1. Al2BeSe4 (Fd-3m, #227): PBEsol pressure coefficient dν/dP of the highest optical mode at Γ 8.41 cm⁻¹ per GPa, Grüneisen constant of the highest-wavenumber vibration at the Brillouin zone centre 1.42, pressure coefficient of the highest-frequency Raman mode 11.72 cm⁻¹ per GPa, smallest zone-centre mode Grüneisen parameter γ_i (ω > 50 cm⁻¹) -0.49, hydrostatic bulk modulus 78 GPa, maximum zone-center phonon frequency without the nonanalytic correction 461 1/cm